* wurtzite CdS (P63mc), neutral S vacancy, S-rich: r²SCAN+rVV10 formation enthalpy 2.98 eV
* As2Ba3Cr2O5Sc2 (I4/mmm), neutral vacant Ba site, under Ba-rich growth conditions, 2a site at x = 0, y = 0, z = 0: r2SCAN formation enthalpy 4.69 eV
* BaIn2La2O7 (P4_2/mnm), neutral vacant Ba site, Ba-rich conditions: r2SCAN formation enthalpy 8.63 eV
* C2H10Ce2F10N2 (C2/c), neutral vacant N site, N-rich conditions: r²SCAN+rVV10 formation enthalpy 0.72 eV
* hibonite (Al12CaO19), neutral vacant O site, 6h position, fractional coordinates 0.82, 0.64, 0.25, under oxygen-rich conditions: r2SCAN formation enthalpy 6.83 eV
* TaW3 (Cmcm), neutral W vacancy, site 8g at 0.25 0.37 0.25, W-rich: r2SCAN formation enthalpy 3.99 eV
* sulvanite Cu3S4V, neutral vacant Cu site, Cu-rich conditions: r2SCAN formation enthalpy 1.29 eV
* PtSe (P4_2/mmc), neutral vacant Se site, Se-rich conditions: r2SCAN (remark: ends as Pt on Se's site beside a vacancy of Pt) formation enthalpy 3.75 eV
* AlCTi2 (R-3m), neutral vacant C site, C-rich conditions: r2SCAN formation enthalpy 3.24 eV
* La2Rh7 (R-3m), neutral vacant Rh site, 6c position, (x, y, z) = (0, 0, 0.11), rhodium-rich environment: r2SCAN formation enthalpy 0.83 eV
* alpha-ZrSi (Pnma), neutral Si vacancy, Si-rich: r2SCAN formation enthalpy 2.90 eV
* B1 NZr, neutral vacant N site, N-rich conditions: r2SCAN formation enthalpy 3.63 eV
* AlPb2Zr5 (I4/mcm), neutral vacant Al site, Al-rich conditions: r2SCAN formation enthalpy 3.69 eV
* AlInN2 (Pna2_1), neutral vacant Al site, Al-rich conditions: r2SCAN formation enthalpy 9.73 eV
* Nb7Ni6 mu phase, neutral vacant Ni site, Ni-rich conditions: r2SCAN formation enthalpy 2.44 eV
* BaO11Ti5 (P2_1/c), neutral vacant O site, 4e (0.51, 0.57, 0.11), O-rich environment: r2SCAN formation enthalpy 4.87 eV